First-principles data

When the (001) surface of C54 TiSi2 (Fddd) (10.6 Å film) is calculated with PBEsol, the average nearest-neighbour interatomic distance is 2.513 Å, the film thickness t from the outermost nuclear positions is 8.526 Å and the minimum nearest-neighbour distance is 2.490 Å. We ran PBEsol on the Ti2Zr(10-10) surface (P6/mmm) (film thickness 12.1 Å) and found that its average nearest-neighbour interatomic distance is 2.726 Å, its film thickness t from the outermost nuclear positions is 10.56 Å and its minimum nearest-neighbour distance is 2.573 Å. When the Zn2NCl(010) surface (Pna21) (film thickness 10.9 Å) is calculated with PBEsol, the average nearest-neighbour interatomic distance is 1.974 Å, the film thickness t from the outermost nuclear positions is 9.554 Å and the minimum nearest-neighbour distance is 1.810 Å. We ran PBE on the Ti2ZrN3(10-10) surface (P-3m1) (film thickness 8.0 Å) and found that its average nearest-neighbour interatomic distance is 2.035 Å, its film thickness t from the outermost nuclear positions is 6.835 Å and its minimum nearest-neighbour distance is 1.942 Å. When the WC-type TaN(11-20) surface (film thickness 8.8 Å) is calculated with PBEsol, the average nearest-neighbour interatomic distance is 2.144 Å, the film thickness t from the outermost nuclear positions is 7.137 Å and the minimum nearest-neighbour distance is 2.051 Å. We ran PBE on the (11-20) surface of MoRu (P-6m2) (8.3 Å film) and found that its average nearest-neighbour interatomic distance is 2.594 Å, its film thickness t from the outermost nuclear positions is 6.663 Å and its minimum nearest-neighbour distance is 2.554 Å. We ran PBEsol on a (001) thin film of GaAu (~9 Å thick, outermost Ga replaced by In) and found that its average nearest-neighbour interatomic distance is 2.646 Å, its thickness t measured between outermost atomic centres is 9.519 Å and its nearest-neighbor distance between a substituted site and the rest of the film is 2.803 Å. When the NiPtGeSi(010) surface (Pmc21) (film thickness 17.6 Å) is calculated with PBEsol, the average nearest-neighbour interatomic distance is 2.355 Å, the film thickness t from the outermost nuclear positions is 16.36 Å and the minimum nearest-neighbour distance is 2.310 Å.